HSE06 predicts that ordered CdS0.4Se0.6 in R3m (+1% biaxial strain in the (0001) plane) has a mean atomic volume of 27.9 A^3/atom.

r2SCAN+SOC gives In3AlP2N2 in Pmm2 (remark: doubtful: it includes the strain energy of another functional's geometry) a ΔH_f of -0.27 eV/atom.

r2SCAN+D3(BJ) gives Cs2SrCdCl6 in Fm-3m a ΔH_f of -2.27 eV/atom.

r²SCAN gives PtCu2Al in F-43m (remark: without LO-TO splitting) a maximum zone-center phonon frequency (no LO-TO splitting) of 287 cm^-1.

PBEsol predicts that PbCd3S4 in Cm (+1% biaxial strain in the (100) plane) (remark: without LO-TO splitting) has a maximum zone-center phonon frequency (no LO-TO splitting) of 305 cm^-1.

PET-OMat-S (machine-learned potential) predicts that Cu2Al2Te3S in C2 has a K_0 of 56 GPa.

TM gives Mg3HfTi2Ir3Ga3 in Imm2 a calculated energy gap of 1.16 eV.

HSE12 predicts that In2GaAl2Sb5 in R3m (at 0.5 GPa) has a mean atomic volume of 31.0 A^3/atom.